Computed values

When AuCu3-type ScGa3 is calculated with DFT-PBE, the cell length a is 4.122 Å, the ρ_calc is 6.027 g/cc and the ⟨d_NN⟩ is 2.914 Å. Measurements on it find a = 4.095 Å (AuCu3 type).